Computed values

When a free-standing (001) film of 8 cation layers cut from polar orthorhombic (Pca21) HfO2 (polar axis c, bare, faces named by its polarization as cut) is calculated with HSE06 on r2SCAN+rVV10 geometries (remark: not checked against measurements; the film left that phase as it relaxed, and what it became depends on the search), the excess energy per surface area (mean of both faces, relative to the crystal) is 1.303 J/m², the energy relative to the bulk monoclinic (P21/c) phase is 338.8 meV per cation and the vacuum level at the polarization's positive face minus that at its negative face is 0.00 eV. We ran LDA on r2SCAN+rVV10 geometries on a free-standing (101) slab of polar orthorhombic (Pca21) Hf₀.₅Zr₀.₅O₂ with 8 cation layers (c as the polar axis, Hf layers alternating with Zr layers, each surface carrying 3 adsorbed H₂O per 37 Å²) (remark: not checked against measurements; includes the effect of the field from its faces' net charge; it may have no barrier to the lower form; only metastable) and found that its excess energy per surface area (mean of both faces, relative to the crystal and free H2O at 0 K) is -0.265 J/m² and its energy relative to the bulk monoclinic (P21/c) phase and free H2O at 0 K is -32.7 meV per cation.